Calculated properties

1. hydroxylated m-ZrO₂(1̄11) surface at a bridging OH coverage of 4.5 nm⁻², band of the O-H stretch of OH bonded to two Zr (the higher in wavenumber of 2 such; one mode per cell) at the reacting site after the step O-H* + MoO2Cl2 → O-MoO2Cl* + HCl, simulation cell of 1.3 nm²: r2SCAN+rVV10 (remark: not checked against measurements; the product may have lower forms) infrared intensity I⊥ (per cell, field perpendicular to the surface plane) 19 km/mol
2. monoclinic Ga₂O₃, Fᵢ: HSE (remark: a lower state may be missing; this method missed its lab check) lower end of the stable charge-state range -1 e
3. C-type Sc₂O₃, Hᵢ, defect charge of -1: r²SCAN q_Bader(Sc) averaged over 3 atoms 2.1 Å from the defect center 2.06 e, atoms-in-molecules (AIM) charge of one scandium atom 2.3 Å from the defect's center 2.07 e, q_Bader(O) averaged over 3 atoms 2.3 Å from the defect center -1.36 e, q_Bader(O) averaged over 3 atoms 2.4 Å from the defect center -1.37 e, q_Bader(O) averaged over 3 atoms 3.4 Å from the defect center -1.39 e, q_Bader(Sc) averaged over 2 atoms 3.7 Å from the defect center 2.07 e
4. (Sr, Zr)-codoped w-GaN with Sr on 4.17% and Zr on 4.17% of cation sites, zero pressure, one Ga₄₄Sr₂Zr₂N₄₈ SQS: r²SCAN (remark: not checked against measurements) vL along c at constant D 7.56 km/s
5. Mg substituting for one Ru atom in the first layer of the Ru(0001) surface: r2SCAN+rVV10 on rescaled rev-vdW-DF2 geometries (remark: the same calculation in rev-vdW-DF2 missed its lab check on pure metals) substitution energy of Mg for Ru relative to bulk Mg and bulk Ru -1.07 eV, seg. energy (ref. like site at depth 4.2 Å, negative favors this site) -1.76 eV
6. V_O in low-density a-InGaZnO₄ (5.53 g/cm³), structure 3, 168 atoms per cell: DD-PBE0 + transition-state theory with r2SCAN prefactors (remark: a learned potential made the glass; not checked against measurements; corrected for the glass's own relaxation) effective activation energy of defect diffusion, charge state +2, 100 to 400 °C 1.23 eV, log10 D0 (cm²/s), q = +2, 100–400 °C -2.0
7. ScRuSi (Pnma), after r2SCAN structural relaxation, unit cell with b < a < c: HSE06 + Boltzmann transport with a constant mean free path (remark: the same calculation in r2SCAN missed its lab check; so anisotropic that a polycrystal's value can lie far from the mean) ordinary low-field Hall coefficient RH for B ∥ a at 295 K (negative for electrons) 2.73 ×10⁻¹⁰ m³/C, normal Hall coefficient at 295 K (low field along b, negative for n-type conduction) 6.32 ×10⁻¹⁰ m³/C, normal Hall coefficient at 295 K in a weak magnetic field parallel to c (negative for n-type conduction) 4.64 ×10⁻¹⁰ m³/C, ordinary Hall effect (OHE) coefficient averaged over orientations at 295 K (weak field, negative for electrons) 4.56 ×10⁻¹⁰ m³/C
8. reaction of adsorbed cyclo[C(CHCH₂)CHCHCHCHCH] with adsorbed O to adsorbed cyclo[C(CHCH)CHCHCHCHCH] and OH on Mo(321): RPBE//rev-vdW-DF2 activation energy Ea (reference: reactants adsorbed separately) 1.62 eV
9. free pair of neutral magnesium and technetium atoms, lowest electronic state found, unrestricted calculation: scalar-relativistic r2SCAN N↑ − N↓ at 1.3 Å separation 1, N↑ − N↓ at 1.4 Å separation 3, N↑ − N↓ at 1.5 Å separation 3, N↑ − N↓ at 1.6 Å separation 3, N↑ − N↓ at 1.8 Å separation 3, N↑ − N↓ at 2.4 Å separation 5
10. an isolated pair of neutral Mg atoms, lowest electronic state found, spin-unrestricted: scalar-relativistic Hartree-Fock (remark: unlike r2SCAN's) N↑ − N↓ at 0.1 Å separation 2, N↑ − N↓ at 2.2 Å separation 2
11. parallel bilayer of WSi2N4 on MoSi2N4 midway between AbBcBbA BcCaCcB and AbBcBbA CaAbAaC stacking, stacking written from the bottom layer up, anion sites capitalized, lattice mismatch fully accommodated by strain: optB86b-vdW (remark: not checked against measurements) electrostatic potential step Δφ across the slab (vacuum above minus below) 1.6 mV
12. corundum (Al₂O₃), Oᵢ-C_{Al} pair, defect charge of -3: r²SCAN atoms-in-molecules (AIM) charge of one oxygen atom 1.1 Å from the defect's center -1.38 e, atoms-in-molecules (AIM) charge of one oxygen atom 1.5 Å from the defect's center -1.43 e, atoms-in-molecules (AIM) charge of one oxygen atom 2.2 Å from the defect's center -1.63 e, atoms-in-molecules (AIM) charge of one aluminum atom 2.3 Å from the defect's center 2.47 e, atoms-in-molecules (AIM) charge of one aluminum atom 2.4 Å from the defect's center 2.51 e, q_Bader(O) averaged over 2 atoms 2.5 Å from the defect center -1.63 e
13. the gas-phase reaction Ru(MeCp)(dmpd) → Ru(dmpd) + MeCp, dmpd: 2,4-dimethylpentadienyl: PBE0-D3(BJ) minimum Ru-C distance to the leaving ligand in the reactant 2.165 Å, upper end of the range of Ru–C distances to the leaving ligand in the optimized reactant structure 2.233 Å, sum of Wiberg-Mayer bond orders to the leaving ligand 1.51, QTAIM charge of the leaving ligand in the reactant -0.28 e, non-ZPE-corrected dissociation energy to fragments in their unrelaxed geometries 565 kJ mol⁻¹
14. reaction Ru(acac)2(CO)2(g) + 4 Al(CH3)2Cl(g) + H2(g) → RuAl2(s) + 2 Al(CH3)Cl2(g) + 2 CH3CCC(CH3)O(g) + 2 CO(g) + 6 CH3(g) + 2 H2O(g), acac: acetylacetonate: RPBE//rev-vdW-DF2 (remark: this method missed its lab check, putting depositions too far uphill) ZPE-uncorrected reaction energy (electronic energies only) 13.07 eV, Gibbs free energy change at 200 °C for gaseous reactants and products each at 1 bar 6.51 eV, Gibbs free energy change at 300 °C for gaseous reactants and products each at 1 bar 5.29 eV, Gibbs free energy change at 400 °C for gaseous reactants and products each at 1 bar 4.07 eV
15. the gas-phase reaction Si(NMe2)3(OSiH3) → Si(NMe2)2(OSiH3) + NMe2: CCSD(T)//PBE0-D3(BJ) (remark: not checked against measurements) bond dissociation enthalpy at 298 K 423.6 kJ mol⁻¹
16. gaseous RuF6, name: ruthenium hexafluoride: PBE0-D3(BJ)//ωB97X-D3(BJ) (remark: not checked against measurements; a ground state's spin is unsure; the ion may have a lower form) adiabatic IE 13.71 eV
17. acac adsorbed on Al-terminated θ-CuAl2(001) precovered with 10.9 O per nm², 1.46 nm² cell, acac: acetylacetonate: rev-vdW-DF2 (remark: this method missed its lab check on clean surfaces; the surface itself rearranges; the layer has a lower arrangement that the search missed; may include a further rebuilding of the surface) formation energy taking CH₄(g), H₂O(g) and H₂(g) as reference states 2.68 eV, change in adsorption energy relative to the clean surface (positive = weaker binding) 0.13 eV
18. model SiOCH: methylated a-SiO₂, 2.8 Si-CH₃ nm⁻², 1.4 OH nm⁻², reaction [C2H3O2]* + Ru(EtCp)(dmpd) → dmpd* + [C2H3O2]Ru(EtCp) (Ru(EtCp)(dmpd) = (2,4-dimethylpentadienyl)(ethylcyclopentadienyl)ruthenium) at a full inhibitor layer of acetic acid (bound by AcOH + OH* → C2H3O2* + H2O; 0.7 per nm²), supercell area of 1.45 nm²: optB88-vdW//r2SCAN+rVV10 (remark: not checked against measurements; one patch of a glass that a learned potential made; the slab may have a lower form) reaction energy before product desorption, relative to the separated reactants 0.20 eV, ΔE_rxn (separated reactants → separated products) 1.85 eV
19. loss of Cl⁻ from gaseous TaF₂Cl₃⁻ to give TaF₂Cl₂: ωB97M-V//ωB97X-D3(BJ) (remark: not checked against measurements) dissociation energy (T = 0 K) 2.79 eV
20. amorphous indium gallium zinc oxide with an atomic ratio of In:Ga:Zn = 2:1:2, Ga atom (bonded to 5 O; 3.65 Å from the defect) at an O vacancy holding two H (charge +2; as one H on metal and a hydroxyl; the missing O was bonded to 1 In, 1 Ga and 2 Zn; nearest metals Zn at 1.8 Å, Zn at 2.0 Å, Ga at 2.2 Å, In at 2.9 Å and Zn at 3.3 Å): HSE06 on r2SCAN geometries (remark: such values missed their lab check; a learned potential made the glass) ⁷¹Ga quadrupolar coupling constant C_Q -15.7 MHz
21. intermediate formed en route from Pt(CH₂CHCH₂)₂ and Si₂H₆ to Pt(CH₂CHCH₂)(SiH₃) and SiH₃CH₂CHCH₂ in the gas phase, spin singlet, Pt-C retained and Pt-Si formed, other reacting bonds absent: r2SCAN-D4//ωB97X-D3(BJ) (remark: not checked against measurements) relative enthalpy ΔH at 298 K (isolated reactants taken as zero) -75.5 kJ mol⁻¹
22. added zinc atom in amorphous SiO₂ of low density, net charge 0, mean of per-cell minimum-energy sites: DD-PBE0 on r2SCAN geometries (remark: not checked against measurements; the glass is a bond-switching model) dissolution energy with respect to a free Zn atom 0.02 eV
23. rutile SnO2 (P42/mnm), vacancy on Sn's site, charge -4, no free-carrier scattering, 1e20 defects/cm³: r2SCAN + T-matrix and Boltzmann transport (remark: this method missed its lab check on dopants that give free carriers; the defect's scattering is probably a little low; the change in the bonds probably reaches beyond the atoms calculated; a lower structure may have been missed; this charge state may not be the stable one) κ_lat perpendicular to c at 300 K 21.6 W/(m·K), κL ∥ c at 300 K 29.6 W/(m·K)
24. O vacancy near the amorphous HfO₂/amorphous InGaZnO₄ interface, distance to interface 2 = 0.9 Å, in a-InGaZnO₄, nearest neighbors 2 × Ga, 1 × Hf: TASK (remark: one site in one model; one charge is only metastable; the glass itself may hold the carrier; a nearby site is lower; a lower state of another sort isn't counted; a lower structure may be missing; the same calculation in HSE06 missed its lab check) ε(+2/0) − E_VBM, a-InGaZnO₄ 2.97 eV